bixbyite In2O3 (Ia-3), Bi on In's site, on the In site with 6 O neighbours at a mean 2.19 Å, net spin 1 μB at charge +1 and 0 μB at charge 0
functional: HSE06
(0/+1) CTL above the VBM: 1.75 eV
(0/+1) CTL below the CBM: 0.86 eV

180° ferroelectric domain wall lying in the (31-40) plane of wurtzite BN, at -2% biaxial strain transverse to the polar axis, IDB* domain wall, kink-to-kink distance 3½ cells, step carried by the kinks already present
functional: LDA on r2SCAN+rVV10 geometries
remark: not checked against measurements
σ_DW: 1054.7 mJ/m²
energy barrier for domain-wall motion by one step, per unit area: 506.3 mJ/m²

gaseous GeCl4, name: germanium tetrachloride
functional: CCSD(T)//ωB97X-D3(BJ)
remark: not checked against measurements
adiabatic ionisation potential (AIP): 11.44 eV
vertical electron affinity (VEA): 0.58 eV
electron affinity (adiabatic): 1.75 eV
anion vertical detachment energy: 3.45 eV

the gas-phase dissociative electron attachment e⁻ + WO(NH2) → W(NH2)⁻ + O
functional: CCSD(T)//ωB97X-D3(BJ)
remark: not checked against measurements
0 K thermochemical threshold energy: 6.77 eV

Si-terminated HfSi(210) (lattice constants b < c < a) with adsorbed CH3CH2CH2CH3
functional: rev-vdW-DF2
adsorption-induced change in zero-point energy: 0.01 eV
net charge of the adsorbed species by Bader analysis: -0.07 e
ΔΦ (after minus before adsorption) at one adsorbate per 1.07 nm²: -0.44 eV
top harmonic vibrational frequency of the adsorbed species: 3015 1/cm

monoclinic P21/c phase of ZrO2 with 1.56% of the O atoms removed for charge compensation and 6.25% of the cations replaced by La, layer by layer, in adjacent cation planes normal to the b axis of the ferroelectric phase, Zr30La2O63 periodic cell, no epitaxial constraint, relaxed lattice
functional: HSE06 on r2SCAN+rVV10 geometries
remark: not checked against measurements
E_HOMO − E_HOMO(polar Pca2_1 phase), anion-aligned: -0.07 eV
E_CBM − E_CBM(polar Pca21 phase), aligned at the anions: -0.06 eV

surface reaction SiH2Cl_ads → SiHCl_ads + H_ads on single-crystal Ir(111)
functional: r2SCAN+rVV10//rev-vdW-DF2
remark: not checked against measurements
reaction energy for separately adsorbed reactants and products: -1.09 eV

gas-phase reaction [GaMe]2 → 2 GaMe
functional: PBE0-D3(BJ)
heat of dissociation at 298 K: 39.4 kJ/mol
reaction entropy at 298 K and 1 bar: 122 J/(mol K)

Cu(111) with adsorbed OC(O)C(O)CC(O)O
functional: r2SCAN+rVV10//rev-vdW-DF2
remark: the same calculation in rev-vdW-DF2 missed its lab check
formation energy referenced to gas-phase H2O, CH4 and H2: 9.14 eV

zinc-blende GaAs, point defect Zr_Ga, growth conditions chosen to minimise the dopant's formation energy, chemical potentials of -1.85 eV (Zr) and -0.08 eV (Ga) referenced to the elements
functional: r2SCAN with HSE06 band edges
remark: not checked against measurements
formation energy E_f of the defect with charge +1 for a Fermi level at the top of the valence band: 1.60 eV
formation energy E_f of the defect with charge 0 for a Fermi level at the top of the valence band: 2.66 eV
formation energy E_f of the defect with charge -1 for a Fermi level at the top of the valence band: 4.25 eV
energy of defect formation with the Fermi level at the gap centre: 2.28 eV

reaction of the adsorbed tetramethylethylenediamine complex Ni(tmeda)Cl2 with adsorbed AlI3 to yield the adsorbates Ni(tmeda)Cl and AlClI3 on NiAl(110) terminated by aluminum and nickel, tmeda: tetramethylethylenediamine
functional: harmonic transition-state theory on RPBE//rev-vdW-DF2
remark: an adsorbate has partly split; the saddle is mainly another motion than the bond's breaking; further bonds break past the saddle
log10 of the site-normalized backward rate constant in s⁻¹ at unit coverages, 300 °C: 1.8

β-phase Si3N4 (0001) surface with areal densities of 6.0 NH2/nm² and 6.0 NH/nm², gain peak (mostly the N-H stretch of hydrogen-bonded NH bonded to two Si; the higher in wavenumber of 2 such) in the infrared difference spectrum (after less before, reacting groups only, field normal to the surface, 20 cm-1 line width) of the step N-H* + Si(nPr)Cl3 → N-Si(nPr)Cl2* + HCl, in-plane cell area of 1.5 nm²
functional: r2SCAN+rVV10
remark: such values missed their lab check in r2SCAN+rVV10; the product may have lower forms
ν̃_harm: 3309 1/cm

TiBr4 adsorbed on Si-terminated C54-TiSi2(111) precovered with 8.8 Br per nm², 1.36 nm² cell
functional: optB88-vdW//rev-vdW-DF2
remark: the same calculation in rev-vdW-DF2 missed its lab check on clean surfaces; the surface itself rearranges; it may split as it lands; the layer has a lower arrangement that the search missed; the search may have missed a lower arrangement of the layer; may include a further rebuilding of the surface; the layer is metastable
adsorption energy ΔE_ads (exothermic negative): -0.64 eV

sapphire (Al2O3), H_i-Mg_Al associate, charge +2, C1 symmetry, local vibrational mode: the 2nd highest of 3, a bend or wag of H across its bond to O
functional: r2SCAN
fractional contribution of the defect's hydrogen atom to the kinetic energy of the mode: 0.95
modal KE fraction (O neighbour, 1.00 Å from defect H): 0.03
tilt of the defect H atom's oscillation direction away from the c-axis: 55 °

gas-phase reaction SeF2 → SeF + F
functional: a collision-limit estimate on ωB97M(2)//PBE0-D3(BJ)
remark: not checked against measurements
log10 of an upper bound on the high-pressure rate constant in s⁻¹ at 200 °C: -22.2
log10 of an upper bound on the high-pressure rate constant in s⁻¹ at 300 °C: -15.5
log10 of an upper bound on the high-pressure rate constant in s⁻¹ at 400 °C: -10.7

0.25 ML O(fcc)/Pt(111)-(2×2), surface Pt atom (bonded to 9 Pt; 1.3 Å below the surface's top heavy atom; one of 4 alike)
functional: r2SCAN+rVV10
minimum Pt–Pt bond length: 2.75 angstrom
largest bond length d(Pt–Pt): 2.78 angstrom

initially clean Al(100) after adsorption of 18.9 H atoms per nm², surface area of 1.27 nm² per cell
functional: r2SCAN+rVV10
mean atoms-in-molecules (AIM) charge by Bader partitioning for added H with Al coordination number 2: -0.85 e
r(H-Al), average bond length for added H atoms bonded to 2 Al: 1.737 angstrom

Ga dangling bond with two As and one O back-bond near the Al2O3/Ga-terminated GaAs(001) interface, 0.5 Å into the GaAs from interface 2, the lower cation-terminated (001) face of GaAs against Al2O3, total charge 0, reaction: Ga-H → bare Ga + H in a nearby bond
functional: HISS
remark: one path at one site in one model; not checked against measurements
activation barrier in the forward direction: 2.82 eV
barrier height for the reverse reaction: 0.27 eV
reaction energy: 2.55 eV

surface reaction SiH2CH3_ads → SiHCH3_ads + H_ads on single-crystal Ni(111)
functional: r2SCAN+rVV10//rev-vdW-DF2
remark: the same calculation in rev-vdW-DF2 missed its lab check
activation barrier relative to the adsorbed reactant: 0.05 eV

gaseous SnMe2(OMe), name: methoxodimethyltin
functional: ωB97M-V//ωB97X-D3(BJ)
remark: not checked against measurements
vertical ionisation energy (VIE): 7.50 eV
adiabatic ionisation potential (AIP): 6.52 eV
vertical electron affinity (VEA): 1.27 eV
electron affinity (adiabatic): 1.94 eV
anion vertical detachment energy: 2.47 eV

tetragonal SnO, point defect Sr_Sn
functional: r2SCAN+rVV10 with HSE06 band edges
remark: this method missed its lab check
only stable charge state q: 0.00 e

amorphous In-Ga-Zn-O (In:Ga:Zn = 3:1:1), In atom (with a share of the trapped electrons; neighbours O at 2.12, 2.16, 2.33 and 2.39 Å; nearest metal Ga at 2.64 Å; 2.3 Å from the defect) at an O vacancy holding one H (charge -1; as H on metal; the missing O was bonded to 2 In and 2 Zn; nearest metals Zn at 2.0 Å, In at 2.3 Å, In at 2.4 Å, Ga at 2.5 Å and Zn at 2.6 Å)
functional: r2SCAN
remark: such values missed their lab check, which had only other elements; a learned potential made the glass; it may ionize in a larger cell; metals trap two of the electrons, and in HSE06 such forms are almost never as stable as charge +1; the sign means little, as η is near 1
¹¹⁵In quadrupolar coupling constant C_Q: 292 MHz
asymmetry η_Q of the quadrupole coupling tensor: 0.89

gaseous HfF3, 10 Pa mixed with 100 Pa of N2
functional: unimolecular rate theory on ωB97M-V//PBE0-D3(BJ)
remark: this method missed its lab check on main-group rates
log10 of the upper limit to the total single-step unimolecular decomposition rate in s⁻¹ at 100 °C: -74.1
log10 of the upper limit to the total single-step unimolecular decomposition rate in s⁻¹ at 200 °C: -55.6
log10 of the upper limit to the total single-step unimolecular decomposition rate in s⁻¹ at 300 °C: -43.6
log10 of the upper limit to the total single-step unimolecular decomposition rate in s⁻¹ at 400 °C: -35.2

polar orthorhombic (Pca21) ZrO2 with Gd on 6.25% of the cation sites and compensating vacancies on 1.56% of the O sites, clamped to the polar phase's (111) plane at -2% biaxial strain, in its own lowest orientation, one quasi-random Zr30Gd2O63 cell
functional: r2SCAN
remark: not checked against measurements; the polar phase is strongly distorted; the best-oriented polar phase is strongly distorted
energy relative to the polar orthorhombic Pca2_1 film: 0.0 meV per formula unit

Ge (Fd-3m) with Sb on 0.781% of the Ge sites (3.4×10²⁰ cm⁻³), periodic array of neutral dopants, at the undoped r2SCAN lattice, no spin-orbit coupling, conduction band edge taken at L
functional: LAK on r2SCAN geometries
remark: not checked against measurements
Fermi level relative to the conduction band minimum in the rigid-band model of the undoped host with the same number of electrons: 0.271 eV
rigid-band density of states at the Fermi level of the undoped host at the same electron concentration: 2.1e+21 per eV per cm³

RuO4 on the (100)-(2×1) face of diamond with one H per dimer atom, coverage 0.99 × 10¹⁴ cm⁻², molecular state
functional: r2SCAN+rVV10
remark: the gap nearly closes, so it's sensitive to the cell and method
net charge of the adsorbed species by Bader partitioning: -0.22 e
ΔE_vac on adsorption: 0.91 eV

B4 ZnO, point defect Cu_Zn, minimum-energy configuration at every charge state
functional: DD-r2SCAN
remark: not checked against measurements
(0/+1) CTL above the VBM: 0.55 eV
pressure coefficient of ε(+1/0) − E_V: -4 meV/GPa
∂(E_CBM − ε(+1/0))/∂P: 20 meV/GPa

the gas-phase reaction [Zn(NEt2)2]2 → 2 Zn(NEt2)2
functional: ωB97M(2)//PBE0-D3(BJ)
remark: not checked against measurements
heat of dissociation at 298 K: 145.9 kJ/mol

the gas-phase dissociation FeBr(CO)3⁺ → Fe(CO)3 + Br⁺
functional: ωB97M-V//ωB97X-D3(BJ)
remark: not checked against measurements; far from the other functionals
0 K dissociation energy: 7.32 eV

amorphous In-Ga-Zn-O (In:Ga:Zn = 2:2:1), O atom (neighbours Ga at 1.86 Å (which has 5 O), Ga at 1.88 Å (4 O), Zn at 2.13 Å (5 O)), pristine, quenched model 2, 1 eV broadening, energies calibrated against the measured ZnO peak
functional: r2SCAN with half a core hole
remark: such values missed their lab check; a learned potential made the glass
X-ray absorption onset E_onset at the O K edge (0.25 Mb criterion): 532.12 eV
intensity-weighted mean energy of the O K-edge absorption (528–548 eV): 538.97 eV
X-ray absorption peak energy E_p (O K edge, 1st of 3 peaks): 536.6 eV
hν at the 2nd of 3 O K-edge absorption maxima: 538.3 eV
hν at O K-edge XAS peak 3 of 3: 545.5 eV

Ca:ZrO2, tetragonal P42/nmc, 3.12% cation-site substitution with 1.56% compensating and 3.12% additional uncompensated O-site vacancies, fully relaxed Zr31CaO61 supercell, one special quasi-random structure
functional: HSE06
remark: the same calculation in r2SCAN+rVV10 missed its lab check
one third of the trace of the static dielectric tensor at fixed strain: 51.6
lowest principal clamped static permittivity ε^S: 20.2
middle eigenvalue of the static dielectric tensor at fixed strain: 59.0
highest principal static relative permittivity at constant strain: 75.4

gaseous AsBr, name: arsenic monobromide
functional: ωB97X-D3(BJ)
As–Br distance: 2.284 angstrom